DFT results

According to transition-state theory on rev-vdW-DF2//r2SCAN+rVV10, the reaction MoO2Cl2 → MoO2Cl2* (in which the surface's O-Si bond parts) at a full inhibitor layer of aniline (bound by aniline → C6H6N* + H*; 1.4 per nm²), less one molecule per cell, on SiO₂ (amorphous, dried, strained exposed Si, 1.4 free OH/nm²) (1.45 nm² supercell, gas pressure 10 Pa) (remark: not checked against measurements; an unconfirmed saddle; one patch of a glass that a learned potential made; the product can fall back, so it assumes a further step that takes 1 s; the slab has a lower form; with estimated vibrations) has a log10(net TOF / s⁻¹) at 250 °C, without competing reactions of 1.8, a log10(net TOF / s⁻¹) at 400 °C, without competing reactions of -1.1 and a log10(net TOF / s⁻¹) at 550 °C, without competing reactions of -3.3.
According to harmonic transition-state theory on optB88-vdW//rev-vdW-DF2, the reaction TiCl4* + SiH3* → TiCl3* + SiH3Cl* on Si-terminated C49-TiSi2(021) (axes a < c < b) (remark: the same calculation in rev-vdW-DF2 missed its lab check on barriers; a lower minimum lies just before the saddle; DFT didn't follow the whole path) has a log10 k_fwd (s⁻¹ per site, unit coverages) at 200 °C of 2.9, a log10 k_fwd (s⁻¹ per site, unit coverages) at 300 °C of 4.5 and a log10 k_fwd (s⁻¹ per site, unit coverages) at 400 °C of 5.6.
At the harmonic transition-state theory on r2SCAN+rVV10//rev-vdW-DF2 level, the decomposition of adsorbed Co(cyclo[C(CHCH₃)CHCHCHCH]) to an adsorbed cobalt atom and adsorbed cyclo[C(CHCH₃)CHCHCHCH] on the silicon-terminated (111) surface of CoSi₂ (remark: the same calculation in rev-vdW-DF2 missed its lab check on barriers; the program warned about an electronic state) shows a base-10 logarithm of the forward reaction rate constant in s⁻¹ at 200 °C of -0.9, a base-10 logarithm of the forward reaction rate constant in s⁻¹ at 300 °C of 1.5, a base-10 logarithm of the forward reaction rate constant in s⁻¹ at 400 °C of 3.2 and a lg(k_rev/s⁻¹) at 300 °C, site-normalised, unit coverages of 6.9.
According to ωB97M-V//ωB97X-D3(BJ), the dissociation of CrOCl₂ into CrCl₂ and O in the gas phase (remark: not checked against measurements; unsure, as CCSD(T) disagrees) has a bond dissociation energy D_0 of 4.38 eV.
At the r2SCAN level, substitutional Hf solute on the Nb site at a coherent (112) twin boundary in Nb [Im3̄m] (after a lateral shift from the ideal structure) shows a Bader charge on Hf at the site closest to the fault plane of 0.73 e, a nearest-neighbour distance of Hf at the site closest to the fault plane of 2.857 angstrom, a Bader charge on Hf in the bulk-like region far from the fault of 0.74 e, a nearest-neighbor distance of Hf far from the fault of 2.919 angstrom and a relaxation volume at a bulk-like site far from the fault plane of 3.7 Å3.
According to PBE0-D3(BJ)//ωB97X-D3(BJ), the gas-phase dissociation TiCl3(NHMe) → TiCl2(NHMe) + Cl (remark: not checked against measurements) has a bond dissociation energy D_0 of 4.04 eV.
At the a collision-limit estimate on ωB97M-V//PBE0-D3(BJ) level, the gas-phase reaction PCl4 → PCl3 + Cl (remark: not checked against measurements) shows a log10 k∞ (s⁻¹), upper bound, 200 °C of 6.0, a log10 k∞ (s⁻¹), upper bound, 300 °C of 7.7 and a log10 k∞ (s⁻¹), upper bound, 400 °C of 8.9.
According to LAK ΔSCF on r2SCAN geometries, a Zn atom (with a share of the trapped electrons; neighbours O at 1.96, 2.03 and 2.26 Å; nearest metal Zn at 2.76 Å; 1.49 Å from the defect) at an O vacancy (charge 0; the missing O was bonded to 2 In and 2 Zn; nearest metals Zn at 1.5 Å, Zn at 1.9 Å, In at 1.9 Å, In at 2.4 Å and Ga at 3.5 Å) in InGaZnO₄ (amorphous, quench rate = 270 K/ps) (remark: not checked against measurements; a learned potential made the glass) has a Zn 2p chemical shift in binding energy, referenced to the average of all Zn sites in the defect-free film of 0.20 eV.